{"compound": "CoVO(PO4)", "space_group": "C2/c", "method": "PBEsol", "D_calc [g/cc]": 4.29, "total DOS at the Fermi energy [per eV per atom]": 0.62}
{"compound": "lead sulfide", "space_group": "P4/nmm", "method": "r2SCAN+rVV10", "D_calc [g/cc]": 7.68, "ΔE vs. competing phases [meV/atom]": 139, "E_coh [eV/atom]": 3.62, "measured": "PbS (Fm-3m): cohesive energy = 570 kJ/mol (heats of formation); PbS (cubic, Fm-3m): density = 7.6 g/cm³ (298 K)"}
{"compound": "cesium thallium bismuth fluoride Cs2TlBiF6", "space_group": "Fm-3m", "method": "PBE", "D_calc [g/cc]": 5.31, "ΔE vs. competing phases [meV/atom]": -23, "E_coh [eV/atom]": 3.74}
{"compound": "KPd3Pb2", "space_group": "P6/mmm", "method": "r2SCAN", "D_calc [g/cc]": 9.23, "ΔE vs. competing phases [meV/atom]": 52, "E_coh [eV/atom]": 3.41, "total DOS at the Fermi energy [per eV per atom]": 0.50}